First-principles data

The (101̄1) surface plane of Zr₆CO₂ in P3̄1m was studied in r2SCAN, where its surface energy equals 1.87 J/m2. In the lab, MgGeO3 (phase not stated) shows a formation enthalpy of -1208.3 kJ/mol (298 K). Within r2SCAN+rVV10, ilmenite-type MgGeO3 in R-3 is found to have an E_f of -2.41 eV atom⁻¹. BaPtSi in P2₁3 was studied in PBEsol, where its ρ equals 8.27 g cm⁻³ and its density of states at the Fermi level equals 0.23 per eV per atom. Within r2SCAN+rVV10, Be8Se9 in C2/c is found to have a mean atomic volume of 17.7 Å3/atom. Within r2SCAN, Tl₂TiF₆ in P3̄m1 is found to have a mean atomic volume of 16.1 Å3/atom. Within r2SCAN, CsAlSi₃As₄ in P2 is found to have an E_f of -0.37 eV atom⁻¹. Within r2SCAN, the (0001) surface plane of TiTa₂Sn₂C₂ in P3̄m1 is found to have a surface energy of 0.11 J/m2. Within r2SCAN+rVV10, NaZnSbSe₄ in I4̄ is found to have a ρ of 4.43 g cm⁻³, a formation energy with respect to competing phases of 102 meV atom⁻¹ and a cohesive energy per atom of 2.91 eV atom⁻¹. The (001) surface plane of Ti₃Ag₂Al₄ in I4/mmm (slab: large) was studied in r2SCAN, where its adsorption energy E_ads of F at the r2SCAN level equals 0.07 eV. The (110) surface plane of Sc₇Pd₃₉BeAlSn₈ in Imm2 was studied in r2SCAN, where its surface energy equals 1.40 J/m2. Within r2SCAN, Ir₃Sb₃Te₈ in Cmcm is found to have a mean atomic volume of 30.8 Å3/atom. Li3EuNb20O31N in P1 was studied in r2SCAN, where its ρ equals 5.63 g cm⁻³, its formation energy with respect to competing phases equals 128 meV atom⁻¹ and its cohesive energy per atom equals 6.53 eV atom⁻¹. Within r2SCAN, Y₂ReIr₃ in R3̄m is found to have a mean atomic volume of 18.1 Å3/atom. The (021) surface plane of CaSc₇V₇O₂₈(SO₄) in Cm was studied in r2SCAN, where its surface energy equals 0.80 J/m2. Within r2SCAN, Nb15WC16 in Im-3m is found to have a G of 215 GPa and a Young's modulus of 526 GPa. Within r2SCAN+U, CsNaMnAs2O6 in P21/c is found to have a G of 8 GPa and a Young's modulus of 23 GPa.